First-principles data

r²SCAN run on MgHgSi2Sb4 (space group I-4) finished: bulk elastic modulus = 50 GPa
PET-OMat-S (machine-learned potential) run on orthorhombic Ag2SrGeS4 (space group I222, #23) (remark: without LO-TO splitting) finished: highest phonon wavenumber at q = 0 (without LO–TO splitting) = 363 cm^-1
r²SCAN run on triclinic Ag2SrGeS3Se (space group P1, #1) (remark: doubtful) finished: static dielectric constant κ = 14
PET-MAD-S 1.6 (machine-learned potential) run on tetragonal GaHfCa (space group P4/nmm, #129) (remark: without LO-TO splitting) finished: highest phonon wavenumber at q = 0 (without LO–TO splitting) = 196 cm^-1
GGA-PBEsol run on cubic AuCaSrP (space group F-43m, #216) finished: volume per atom = 24 Å³/atom
PET-MAD-S 1.6 (machine-learned potential) run on rhombohedral TiLaN2 (space group R-3m, #166) finished: bulk elastic modulus = 179 GPa
PET-OMAD-S (machine-learned potential) run on tetragonal RhVNb2 (space group P4/mmm, #123), biaxially strained by +4.5% in the (001) plane finished: volume per atom = 16 Å³/atom
r2SCAN+SOC run on monoclinic ZnCu2SiS2Te2 (space group C2, #5) finished: calculated direct gap Eg,dir = 1.032 eV
SevenNet-0 (machine-learned potential) run on rhombohedral GeSi6C (space group R3m, #160) finished: lowest Γ-point phonon frequency excluding acoustic modes (imaginary reported as negative) = 84.00 cm^-1
GGA-PBEsol run on orthorhombic potassium cyanide (space group Pmmn, #59) finished: static dielectric constant κ = 5; vs experimental value: KCN (Fm-3m): static permittivity 6.15 (298 K, at 2 MHz)
PET-MAD-S 1.6 (machine-learned potential) run on trigonal SrLiNaSe2 (space group P3m1, #156) finished: energy of mixing ΔE_mix (reference states: Li2SrSe2 and Na2SrSe2, both in space group P-3m1) = 27.64 meV/atom
WC run on cubic ordered NiGa0.5Al0.5 (space group Fm-3m, #225) finished: DOS within ~0.2 eV of EF = 0.426 states/eV per atom, average band velocity magnitude at EF = 7.155 10⁵ m/s
r²SCAN run on NiSn (space group P21/m), on the lattice of CuSn finished: DOS within ~0.2 eV of EF = 0.651 states/eV per atom, average band velocity magnitude at EF = 5.448 10⁵ m/s
HSE06 run on orthorhombic Zn3SnSe2Te2 (space group Amm2, #38) (remark: doubtful: it includes the strain energy of another functional's geometry) finished: E_f = -0.5 eV per atom
HISS run on rhombohedral SrBaS2O6 (space group R-3, #148) finished: volume per atom = 17 Å³/atom
r²SCAN run on orthorhombic GaMgLiO3 (space group Imm2, #44), at the lattice parameters of LiMgInO3 finished: calculated E_gap = 3.1 eV